DFT results

Crystal	Symmetry	System	Theory	Remark	Work function [eV]
(010) orthorhombic Gd2B3C2 surface	Cmmm	6.8 Å thick film	HSE06 hybrid DFT	-	5.60
(10-10) trigonal Ba6Pt2Au surface	P-31m	13.7 Å thick film	r²SCAN+rVV10+SOC	-	2.34
BaAgSn	P4/nmm	(100) surface, 9.7 Å film	DFT (PBEsol)	-	3.03
(11-20) hexagonal Hf4C2AsTe surface	P-6m2	6.9 Å thick film	HSE12s	-	3.96
(110) tetragonal V2CoPd surface	P4/mmm	5.5 Å thick film	WC	-	4.22
Ti2Ta	-	slab cut parallel to the (10-11) plane, ~9 Å thick, outermost Ti replaced by Zr	SOGGA	-	4.31
(10-10) hexagonal Ti2Si surface	P63/mmc	7.6 Å thick film	DFT-LDA	-	4.24
(11-20) rhombohedral Rh4Co surface	R-3m	4.0 Å thick film	r²SCAN+rVV10	-	4.58
(100) tetragonal SrPd4Bi2 surface	P42/mnm	12.3 Å thick film	DFT (PBEsol)	-	3.36
(100) monoclinic Mg3Hf2TaN6 surface	C2/m	13.3 Å thick film	HSE06 hybrid DFT	-	1.99
(101) tetragonal Y3ScAg2 surface	P4/mmm	10.2 Å thick film	HSE06 hybrid DFT	-	3.44
(001) monoclinic TaW2Mo8 surface	C2/m	11.9 Å thick film	optPBE-vdW	-	4.17
LaRhP	I41md	(110) surface, 7.2 Å film	HSE06 hybrid DFT	-	3.31
(10-10) trigonal discandium carbide surface	P-3m1	11.4 Å thick film	HSE06 hybrid DFT	-	2.88
(010) orthorhombic MnPt2Zn8 surface	Immm	10.5 Å thick film	r²SCAN+rVV10	not the ground state	4.47
(10-10) hexagonal LaRhSn surface	P-62m	12.8 Å thick film	r²SCAN+SOC	-	2.66
ScPd7Ge2	I4/mmm	(100) surface, 8.0 Å film	r²SCAN+SOC	-	4.56
(11-20) rhombohedral Co3Cu surface	R-3m	4.9 Å thick film	AM05	-	4.10
Sc3Co2Pd	P4/mmm	(110) surface, 4.4 Å film	r²SCAN+rVV10	-	3.62
Pd8Te	-	slab cut parallel to the (110) plane, ~12 Å thick, outermost Pd replaced by Pt	DFT (PBEsol)	-	5.70
GeO2	-	(001) film, about 10 Å thick, with Te for the outermost O	HISS	doubtful: this k-mesh is coarse for a metal	5.78
TiV5	-	slab cut parallel to the (110) plane, ~14 Å thick ({211} of the parent cubic lattice), outermost V replaced by Cr	HSE06 hybrid DFT	-	4.25
Ti4SiBi2	-	slab cut parallel to the (101) plane, approximately 9 Å thick, indexed in the ordered unit cell, with Zr on the outermost Ti sites	HSE06 hybrid DFT	-	3.47
(10-10) rhombohedral Li2BaMg2Si2 surface	R-3m	5.2 Å thick film	r2SCAN meta-GGA	-	2.68
CaNiAl	-	slab cut parallel to the (010) plane, approximately 8 Å thick, indexed in the ordered unit cell, with Co on the outermost Ni sites	HSE06 hybrid DFT	doubtful: the result may owe much to the strain of another method's geometry	2.89
(100) orthorhombic Pt2PdB surface	Cmcm	6.7 Å thick film	r2SCAN meta-GGA	-	5.17
Mo2CoB2	Immm	(100) surface, 6.3 Å film	DFT (PBEsol)	-	4.58
(10-10) rhombohedral La2IrAg surface	R-3m	12.1 Å thick film	DFT (PBEsol)	doubtful: the cells may differ in a second way, such as a distortion that only some of them made, so their differences needn't come from the stated change	2.83
(010) orthorhombic Ti3Ir surface	Immm	6.6 Å thick film	HSE03	-	4.52
(10-10) trigonal Au5CuSn6 surface	P-31m	19.3 Å thick film	r2SCAN meta-GGA	-	4.53
Sr5MgIn4	-	slab cut parallel to the (110) plane, ~9 Å thick, outermost In replaced by Hg	r2SCAN meta-GGA	-	2.81
(100) tetragonal Pt5Cu4 surface	I4/mmm	4.0 Å thick film	r2SCAN meta-GGA	-	4.92